First-principles data

| Formula | Symmetry | Method | Remark | Formation energy [eV per atom] |
|---|---|---|---|---|
| WTiB2 | Amm2, #38 | DFT (r2SCAN) | - | -0.83 |
| MgPb3Se4 | P4/mmm, #123 | DFT (r2SCAN) | - | -0.81 |
| RuNb3 | Fm-3m, #225 | MACE-MPA-0 (machine-learned potential) | - | -0.22 |
| SnLu4C2Sb | P-6m2, #187 | BEEF-vdW | - | -0.64 |
| Al5In2P3As4 | R3m, #160 | hybrid DFT (HSE06) | - | -0.55 |
| ordered Cd0.25Mg0.75O | R-3m, #166 | DFT-PBEsol | - | -2.31 |
| ordered GaP0.2Sb0.8 | R3m, #160 | r2SCAN+SOC | - | -0.24 |
| IrTi3Hf2 | R-3m, #166 | DFT (r2SCAN) | - | -0.46 |
| Ti2V2CN3 | Pm | PET-MAD-S 1.6 (machine-learned potential) | - | -1.43 |
| Co6Ti2ScLu3 | Cm, #8 | DFT (r2SCAN) | doubtful | -0.28 |
| AlGa4Ni6Si | I4/mmm, #139 | vdW-DF2 | doubtful: it includes the strain energy of another functional's geometry | -0.08 |
| ordered MgMnSi0.75Ge0.25 | I4mm, #107 | DFT-PBEsol | not the ground state | -0.25 |
| LiAgO | F-43m | hybrid DFT (HSE06) | - | -0.66 |
| Mo2TiSi2C5 | P3m1, #156 | vdW-DF-cx | - | 0.10 |
| Ag2Sc3Mg | P4/mmm, #123 | OFR2 | - | -0.19 |
| ordered Ge0.25Si0.75O2 | Pmmm, #47 | DFT (r2SCAN) | - | -2.59 |
| ScLiS2 | P-3m1, #164 | DFT-PBEsol | - | -1.82 |
| SnTiZrS6 | P3m1, #156 | DFT-PBEsol | doubtful: it includes the strain energy of another functional's geometry | -1.11 |
| GaZnTiHf | I-4m2, #119 | rev-vdW-DF2 | - | -0.37 |
| GaZn2NaO4 | I-42m, #121 | MACE-MPA-0 (machine-learned potential) | - | -1.76 |
| Pd3PtNb2 | Pmm2, #25 | BLYP | - | -0.51 |
| Ga2InSc3N6 | Pmmm, #47 | DFT-PBEsol | - | -1.00 |
| NbHfLaO6 | P-31c, #163 | DFT-PBEsol | - | -3.26 |
| ZnZr2Mg2 | I4/mmm, #139 | DFT (r2SCAN) | - | -0.11 |